DFT results

* Y2ZnCu (Fm-3m): MS2 calculated energy band gap 0.00 eV
* Al2InAs2Sb (Imm2), (010) slab, 4.2 Å thick layer: r²SCAN+D3(BJ) electron affinity 3.66 eV